zinc-blende GaP (F-43m), Ga vacancy, net charge -3 e | GGA-PBEsol (remark: from a small supercell, whose images affect the defect strongly; a lower structure may have been missed; this charge state may not be the stable one) | distance from the vacancy site to its 4 nearest P neighbors: 2.10 angstrom